Formula; Space group; System; Method; Result
SrV2Nb2O9; Aea2; -; PBE+U; "lattice parameter along the a axis 5.636 Å; unit-cell edge length b 25.98 Å; lattice constant c 5.626 Å"
tetragonal W2TaTi; No. 123; -; PW91; "DOS within ~0.2 eV of EF 1.246 states/eV per atom; average band velocity magnitude at EF 4.728 10⁵ m/s"
monoclinic InSc7N8; No. 12; -; WC; calculated Eg (direct) 0.422 eV
monoclinic Sn6Cu5Au; No. 12; under uniaxial strain of +1% in the [100] direction; PBEsol; "longest center-to-vertex distance in the Au coordination polyhedron 2.812 Å; strain averaged over the two transverse directions -0.355 %"